1. MoSi (space group P-6m2): r2SCAN majority-minus-minority spin polarisation of the current 0.00 %, smallest principal plasma frequency 3.75 eV, largest plasma energy ħω_p along any direction 4.11 eV, resistivity × mean free path (ρλ) 16.3 10⁻¹⁶ Ω m², (ρλ)_min (best transport axis) 13.4 10⁻¹⁶ Ω m², resistivity scaling figure of merit ρ$_{0}$ × λ (worst axis) 18.3 10⁻¹⁶ Ω m²